Calculated properties

B5Al2P4As3 in R3m, no. 160; PET-OMAD-S (machine-learned potential); lowest zone-center optical phonon frequency (negative if imaginary) 58.27 cm-1
NbV2Au3 in P4/mmm; GGA-PBEsol; single-crystal elastic constant C33 269.3 GPa; single-crystal elastic constant C44 122.0 GPa; intraband plasma frequency ωp (isotropic average) 5.843 eV; basal-plane Drude plasma energy ħω_p 6.477 eV; Drude plasma frequency for light polarized along c 4.304 eV; directionally averaged resistivity–mean free path product 6.792 10⁻¹⁶ Ω m²